Ni7Sn2GeAs2 (space group I4/mmm) by r2SCAN meta-GGA → ε1 at 633 nm -9.5, absorptive part ε2 of the complex permittivity for 633 nm light 24
NbNiB2 (space group Pnma) by r2SCAN meta-GGA → ε1 at 633 nm 4.8, absorptive part ε2 of the complex permittivity for 633 nm light 19
YPd6Au5 (space group Cmmm) by r2SCAN meta-GGA → ε1 at 633 nm -1.8, absorptive part ε2 of the complex permittivity for 633 nm light 21
Y3Ni6Si2 (space group Im-3m) by r2SCAN meta-GGA → ε1 at 633 nm -12, absorptive part ε2 of the complex permittivity for 633 nm light 26
Ca4ZnAl3 (space group Pmm2) by r2SCAN meta-GGA → ε1 at 633 nm -8.4, absorptive part ε2 of the complex permittivity for 633 nm light 12
Mg6Ni2Rh (space group Immm) by r2SCAN meta-GGA → ε1 at 633 nm -9.3, absorptive part ε2 of the complex permittivity for 633 nm light 16
FeCoPt (space group P63/mmc) by r2SCAN meta-GGA → ε1 at 633 nm 0.68, absorptive part ε2 of the complex permittivity for 633 nm light 37
Ag2AuGeTe4 (space group I-42m) by r2SCAN+rVV10 → ε1 at 633 nm 2.7, absorptive part ε2 of the complex permittivity for 633 nm light 5.4
HfPdCu (space group P4/nmm) by r2SCAN meta-GGA → ε1 at 633 nm 9.8, absorptive part ε2 of the complex permittivity for 633 nm light 15
V8Mo3 (space group C2/m) by r2SCAN meta-GGA → ε1 at 633 nm -1.6, absorptive part ε2 of the complex permittivity for 633 nm light 28
Ca2Pt4Zn3Ge (space group P-4m2) by r2SCAN meta-GGA → ε1 at 633 nm -9.2, absorptive part ε2 of the complex permittivity for 633 nm light 15
WRhPt6 (space group I4/mmm) by r2SCAN meta-GGA → ε1 at 633 nm -16, absorptive part ε2 of the complex permittivity for 633 nm light 34